Computed values

1. amorphous InGaZnO$_{4}$, O atom (bonded to 4 Zn; 2.78 Å from the defect) at an O vacancy holding one H (charge -1; as H on metal; the missing O was bonded to 1 In, 1 Ga and 1 Zn; nearest metals Ga at 1.4 Å, In at 1.7 Å, Zn at 2.2 Å, Zn at 3.3 Å and In at 3.5 Å): LAK on r²SCAN geometries (remark: such values missed their lab check; a learned potential made the glass; metals trap two of the electrons, and in HSE06 such forms are almost never as stable as charge +1) ¹⁷O NMR quadrupolar coupling parameter C_Q 2.50 MHz
2. (10$\bar{1}$0) surface of hexagonal close-packed ruthenium with one adsorbed silicon atom per surface cell, termination with d₁₂ = 0.78 Å as cut, surface area per cell 92 Å²: PBEsol + Boltzmann transport (remark: the same calculation in r2SCAN missed its lab check) complement of the specularity parameter, 1 - p (0 for specular scattering) 0.677, Δρ·d per surface, thick-film limit, averaged over current directions 4.59 μΩ cm nm, surface-scattering contribution to the resistivity–thickness product per surface, thick-film limit, current along [1$\bar{2}$10] 5.76 μΩ cm nm, surface-scattering contribution to the resistivity–thickness product per surface, thick-film limit, current along [0001] 3.41 μΩ cm nm, diffuse electron scattering cross section per defect 21.4 Å², increase in ρt over the clean surface, normalized to 1 defect per nm² 1.45 μΩ cm nm
3. amorphous SiO$_{2}$ surface bearing 4.1 OH groups per nm², reaction pyrrole → NC4H4* + H* (by N-H scission, opening one of the surface's Si-O bonds), A = 1.45 nm² per cell: r²SCAN+rVV10 (remark: not checked against measurements; one patch of a glass that a learned potential made; the slab has a lower form) final-state energy with products adsorbed, relative to reactants at infinite separation -0.05 eV
4. baddeleyite-type HfO$_{2}$, P dopant on an O site (P$_\text{O}$), 3-fold Hf-coordinated O site, mean distance 2.08 Å, total magnetic moment 1 μB for q = +6 and 0 μB for q = +5, metastable configuration for q = +5: r²SCAN (remark: it has rearranged away from the named sites; one charge is never the lowest (negative U); an unsure charge correction; from an extrapolated curve; such values missed their lab check) Franck–Condon relaxation energy in charge state +6 after a vertical transition from charge state +5 1.87 eV
5. (111)-oriented silicon in which every top surface atom carries one H atom, etch step (*Si)GeH2Cl + HCl(g) → *SiH + GeH2Cl2(g) (HCl breaking the last Ge-Si back bond), simulation cell of 1.15 nm²: HSE06-D3(BJ)//r²SCAN+rVV10 (remark: its k-points omit Γ, so the gap may be too wide) lowest unoccupied eigenvalue of the reacted slab, referenced to the vacuum level, with no gas-phase products present -3.42 eV
6. GaBr$_{2}$ + Br⁺ + 2e⁻ channel in the electron ionization of gas-phase GaBr$_{3}$: r²SCAN-D4//ωB97X-D3(BJ) (remark: not checked against measurements) thermochemical onset at 0 K 15.28 eV